With r2SCAN+rVV10, we obtain for Pb2TeSe6 [C2/m] a V/N of 27.7 Å3/atom.

With LAK, we obtain for Li2KSeCl [I4mm] a V/N of 23.1 Å3/atom.